Task: estimate the r²SCAN+rVV10 result for CaHgAl2Br8 (space group No. 148).
Answer: formation energy relative to the convex hull 45 meV atom⁻¹, atomisation energy per atom 3.23 eV atom⁻¹, density 4.08 g/cm^3 and formation energy per atom including spin-orbit coupling -1.356 eV atom⁻¹

Task: estimate the DFT (r2SCAN) result for TiPd2Zn (space group No. 139) (remark: metallic, and in good metals electrons carry most of the heat).
Answer: Pugh's ductility index (B/G) 2.85, compressional wave velocity 5.23 km/s, transverse acoustic velocity 2.56 km/s, v_m 2.87 km/s, T_D 350 K and theoretical minimum κ_L 0.97 W/m·K

Task: estimate the r²SCAN+rVV10 result for HfTeS (space group P3m1).
Answer: 5d orbital population per Hf atom (occupied states) 2.7, 5s orbital population per Te atom (occupied states) 1.8, barycentre of the filled part of the Te 5s band referenced to the Fermi energy -11.35 eV, 5p orbital population per Te atom (occupied states) 4.3, barycentre of the filled part of the Te 5p band referenced to the Fermi energy -2.82 eV and 3p orbital population per S atom (occupied states) 4.6

Q: What does DFT (r2SCAN) give for PtAuSn6 (space group No. 12)?
A: The 5d orbital population per Pt atom (occupied states) is 9.0, the barycentre of the filled part of the Pt 5d band referenced to the Fermi energy is -3.68 eV, the 5d orbital population per Au atom (occupied states) is 9.5, the barycentre of the filled part of the Au 5d band referenced to the Fermi energy is -5.28 eV, the 5s orbital population per Sn atom (occupied states) is 1.6 and the barycentre of the filled part of the Sn 5s band referenced to the Fermi energy is -6.96 eV.